DFT results

crystal; system; method; remark; segregation energy from its most stable site in bulk Ir (negative if bound) (most stable site) [eV]
fcc Ir Σ7(321)[-111] symmetric tilt GB with F solute; solute coverage 1.21 atoms/nm²; r²SCAN; this method missed its lab check; -1.66